First-principles data

- amorphous HfO2 surface with 6.7 F atoms per nm², MoO2Cl2 adsorbed on a full inhibitor layer of (dimethylamino)trimethylsilane (bound by SiMe3(NMe2) + F* → C2H6N* + SiC3H9F; 2.5 per nm²), less one molecule per cell,, 10 Pa gas pressure, 1.19 nm² cell: transition-state theory on r2SCAN+rVV10 (remark: not checked against measurements; one patch of a glass that a learned potential made; the slab has a lower form; with estimated vibrations) common logarithm of the fraction of sites occupied by the intact molecule at equilibrium at 400 °C, disregarding reactions -3.9
- TiN(111) whose next N layer is entirely O, with one O in three carrying H, and with the surface product of O-H* + WCl5 → O-WCl4* + HCl, H2 adsorbed, 10 Pa gas pressure, 0.93 nm² cell: transition-state theory on optB88-vdW//r2SCAN+rVV10 (remark: not checked against measurements; the precursor's own reaction is doubtful) common logarithm of the fraction of sites occupied by the intact molecule at equilibrium at 250 °C, disregarding reactions -11.5
- amorphous SiO2 surface bearing 4.1 OH groups per nm², TiBr4 adsorbed on a full inhibitor layer of (dimethylamino)trimethylsilane (bound by SiMe3(NMe2) + H* → SiC3H9* + C2H7N; 2.8 per nm²), less one molecule per cell,, 10 Pa gas pressure, 1.45 nm² cell: transition-state theory on rev-vdW-DF2//r2SCAN+rVV10 (remark: not checked against measurements; one patch of a glass that a learned potential made; the slab has a lower form; with estimated vibrations) common logarithm of the fraction of sites occupied by the intact molecule at equilibrium at 400 °C, disregarding reactions -10.5
- a-Ta2O5 (4.7 OH/nm²) bearing O-MoOCl3* from O-H* + MoOCl4 → O-MoOCl3* + HCl, H2 adsorbed, 10 Pa gas pressure, 1.27 nm² cell: transition-state theory on ωB97M-V//r2SCAN+rVV10 (remark: not checked against measurements; one patch of a glass that a learned potential made; the precursor's own reaction is doubtful; the slab has a lower form) common logarithm of the fraction of sites occupied by the intact molecule at equilibrium at 250 °C, disregarding reactions -7.7